crystal & symmetry & system & theory & vacuum work function [eV] \\
\hline
Sr2Rh4GaSb3(100) surface & P-4m2, No. 115 & SrRh2GaSb termination above SrRh2Sb2 & r²SCAN & 3.71 \\
Ba7SrPd3(110) surface & Cm, No. 8 & Pd termination above 2 Ba & r2SCAN+rVV10 & 2.91 \\